GeIrP(100) in Pmn2_1 (d_slab = 10.1 Å) was studied in PBEsol, where its surface energy equals 1.8 J/m².

A neutral hafnium antisite on the iron site (Hf_Fe) in Fe2Hf3In in P4/mmm (supercell of 24 atoms) was studied in PBEsol, where its density of states within about 0.4 eV of the Fermi level equals 0.786 states/eV per atom.